DFT (LDA) predicts that Cd2Zn3Te5 in R3m has an average electron effective mass of 0.06 m₀.
AK13 predicts that KBaBiI6 in P312 (remark: doubtful) has an average electron effective mass of 3.86 m₀.